{"compound": "H2O adsorbed on the amorphous Al2O3 surface carrying 7.2 OH per square nanometre", "system": "associative (non-dissociative) adsorption at 0.90 nm⁻²", "method": "r2SCAN+rVV10", "remark": "one small patch, and a learned potential made the glass; the surface is metastable, as it has a lower form", "total Bader charge summed over the adsorbate atoms, net of nuclear charge [e]": -0.05, "vacuum level shift ΔE_vac due to adsorption [eV]": -0.51}
{"compound": "*CH3CCHC(CH2)O → *CH3CCHCCH2 + *O on the Co/Si-terminated CoSi(100) facet", "method": "harmonic transition-state theory on RPBE//rev-vdW-DF2", "lg(k_fwd/s⁻¹) at 200 °C": 0.6, "lg(k_fwd/s⁻¹) at 300 °C": 2.7, "lg(k_fwd/s⁻¹) at 400 °C": 4.2, "log10 kb (s⁻¹ per site, unit coverages) at 300 °C": -0.5}
{"compound": "w-aluminum nitride", "system": "substitutional Ca impurity at the Al site, q = -1, defect density 1×10²⁰ cm⁻³, without phonon-carrier scattering, orientational average", "method": "PBEsol (partly with r2SCAN force constants) + T-matrix and Boltzmann transport", "remark": "the same calculation in r2SCAN missed its lab check on dopants that give free carriers; the defect's scattering is probably a little low", "κ_lat at room temperature with boundary scattering (L = 20 nm) [W/(m·K)]": 28.3, "κ_lat at room temperature with boundary scattering (L = 100 nm) [W/(m·K)]": 58.5, "κ_lat at room temperature with boundary scattering (L = 1000 nm) [W/(m·K)]": 95.8}
{"compound": "ruthenium", "space_group": "P63/mmc", "system": "Br in an interstitial position, at 1 bar Br2, assuming no compound formation", "method": "RPBE on rescaled r2SCAN geometries", "remark": "not checked against measurements; the small cell strains the interstitial, raising its energy", "log10 of the equilibrium concentration of dissolved Br in atoms per host atom at 100 °C": -131.5, "log10 of the equilibrium concentration of dissolved Br in atoms per host atom at 400 °C": -75.2, "log10 of the equilibrium concentration of dissolved Br in atoms per host atom at 800 °C": -49.1}